tetragonal perovskite BaTiO3, under uniaxial strain of +1% in the [001] direction by PBEsol (remark: doubtful) → hole mass (harmonic mean over directions) 1.244 m_e